Simulation summary

* YAsTe [Pnma]: HSE06 + SOC σ/τ at zero doping and T = 300 K 48 ×10¹⁸ per Ω m s, σ/τ at zero doping and T = 600 K 54 ×10¹⁸ per Ω m s, σ/τ at zero doping and T = 900 K 63 ×10¹⁸ per Ω m s
* SrBiO2I [Cmcm], at 300 K: r²SCAN median phonon group velocity (heat-carrying modes, minimum-κ direction) 1.2 km s⁻¹, median relaxation time of heat-carrying phonons along the lowest-κ direction 23 ps